Simulation summary

Task: estimate the LAK on r²SCAN geometries result for an O atom (bonded to 3 Ga at 1.82 to 2.09 Å) in amorphous InGaZnO4 (cooled at 270 K/ps) (defect-free, quenched sample 3) (remark: such values missed their lab check; a learned potential made the glass).
Answer: oxygen-17 quadrupolar coupling C_Q 4.87 MHz